{"compound": "FeGa2Te4 (iron gallium telluride)", "space_group": "P-42m", "system": "+3% biaxial strain in the (001) plane", "method": "DFT-PBE", "remark": "not the ground state", "density of states N(E) averaged over approximately EF ± 0.2 eV [states/eV per atom]": 0.354, "spin polarization around the Fermi energy [%]": -55.43, "largest on-site spin moment [μB]": 3.007}
{"compound": "TaNbC2 (tantalum niobium carbide)", "space_group": "R-3m", "system": "+3.6% biaxial strain in the (0001) plane", "method": "DFT (LDA)", "density of states N(E) averaged over approximately EF ± 0.2 eV [states/eV per atom]": 0.373, "average electron speed at the Fermi level [10⁵ m/s]": 6.998}
{"compound": "CeZrNi4", "space_group": "F-43m", "method": "LAK", "density of states N(E) averaged over approximately EF ± 0.2 eV [states/eV per atom]": 1.302}
{"compound": "SbVS4", "space_group": "P3m1", "method": "vdW-DF-cx", "density of states N(E) averaged over approximately EF ± 0.2 eV [states/eV per atom]": 0.507, "spin polarization around the Fermi energy [%]": 43.75, "largest on-site spin moment [μB]": 1.225}